When ordered Zn0.5Cd0.5Se [Pmn21, #31] is calculated with r²SCAN, the median of the energy distribution of optical transitions is 5.417 eV and the ΔH_mix relative to ZnSe (P42/mnm) and CdSe (P42/mnm) is 19.68 meV/atom.
When tetragonal SiS2 [I-42d] is calculated with r²SCAN, the median of the energy distribution of optical transitions is 6.887 eV.